- Zr-Ta-Ni compound ZrTaNi6 in P-6m2, #187: r2SCAN magnitude of e²qQ/h at the Ta site 959 MHz, highest nuclear quadrupole resonance frequency of tantalum 206 MHz
- VCs2Cl5F in I4mm, #107: r²SCAN+U+rVV10 magnitude of e²qQ/h at the V site 6.32 MHz, highest nuclear quadrupole resonance frequency of vanadium 1.35 MHz, Vzz at the F nucleus 5.27 ×10²¹ V/m², quadrupole asymmetry parameter for fluorine 0.00
- strontium calcium rhodium silicide SrCaRhSi in R3m, #160: r²SCAN+rVV10 magnitude of e²qQ/h at the Ca site 0.154 MHz, highest nuclear quadrupole resonance frequency of calcium 0.033 MHz, Vzz at the Rh nucleus 6.24 ×10²¹ V/m², quadrupole asymmetry parameter for rhodium 0.00, Vzz at the Si nucleus 4.57 ×10²¹ V/m², quadrupole asymmetry parameter for silicon 0.00
- CaICl2 in P-1: r²SCAN+rVV10 magnitude of e²qQ/h at the I site 2419 MHz, highest nuclear quadrupole resonance frequency of iodine 726 MHz
- garnet-type Ga3Na3Te2O12: r2SCAN magnitude of e²qQ/h at the O site 7.97 MHz, highest nuclear quadrupole resonance frequency of oxygen 2.31 MHz
- potassium zinc tin fluoride K2ZnSnF6 in R-3, #148: r2SCAN magnitude of e²qQ/h at the Zn site 0.980 MHz, highest nuclear quadrupole resonance frequency of zinc 0.294 MHz, Vzz at the Sn nucleus 2.25 ×10²¹ V/m², quadrupole asymmetry parameter for tin 0.00, Vzz at the F nucleus 6.67 ×10²¹ V/m², quadrupole asymmetry parameter for fluorine 0.05
- calcium manganese germanide CaMn4Ge6 in I-42m, #121: r2SCAN magnitude of e²qQ/h at the Mn site 42.0 MHz, highest nuclear quadrupole resonance frequency of manganese 11.7 MHz
- ordered Hg0.5Zn0.5O in R-3m, #166: r2SCAN magnitude of e²qQ/h at the O site 7.71 MHz, highest nuclear quadrupole resonance frequency of oxygen 2.31 MHz
- Ni-Pt-Ga compound Ni2Pt6Ga in P42/mnm, #136: r2SCAN magnitude of e²qQ/h at the Ga site 12.3 MHz, highest nuclear quadrupole resonance frequency of gallium 6.83 MHz
- ordered KMg0.5Cd0.5Sb in P-4m2, #115: r²SCAN+rVV10 magnitude of e²qQ/h at the Sb site 135 MHz, highest nuclear quadrupole resonance frequency of antimony 37.8 MHz
- Ca-La-Rh-In compound CaLaRh2In4 in Amm2, #38: r2SCAN magnitude of e²qQ/h at the La site 29.3 MHz, highest nuclear quadrupole resonance frequency of lanthanum 5.90 MHz
- Hf-Ni-Cu compound HfNiCu in Cmcm, #63: r2SCAN magnitude of e²qQ/h at the Ni site 8.67 MHz, highest nuclear quadrupole resonance frequency of nickel 4.68 MHz, Vzz at the Cu nucleus 5.76 ×10²¹ V/m², quadrupole asymmetry parameter for copper 0.19, magnitude of e²qQ/h at the Cu site 30.7 MHz, highest nuclear quadrupole resonance frequency of copper 15.4 MHz
- sodium barium tantalum sulfide NaBaTaS4 in P21/c, #14: r²SCAN+rVV10 magnitude of e²qQ/h at the Ba site 31.6 MHz, highest nuclear quadrupole resonance frequency of barium 16.7 MHz, Vzz at the Ta nucleus -5.27 ×10²¹ V/m², quadrupole asymmetry parameter for tantalum 0.71, magnitude of e²qQ/h at the Ta site 404 MHz, highest nuclear quadrupole resonance frequency of tantalum 81.8 MHz
- magnesium ruthenium oxide MgRuO4 in P2/c, #13: r2SCAN magnitude of e²qQ/h at the Ru site 121 MHz, highest nuclear quadrupole resonance frequency of ruthenium 32.7 MHz
- cesium gallium titanium oxide CsGaTiO4 in Cm, #8: r2SCAN magnitude of e²qQ/h at the Ti site 14.0 MHz, highest nuclear quadrupole resonance frequency of titanium 2.97 MHz
- rubidium americium oxide Rb6AmO6 in R-3, #148: r2SCAN magnitude of e²qQ/h at the O site 3.62 MHz, highest nuclear quadrupole resonance frequency of oxygen 1.07 MHz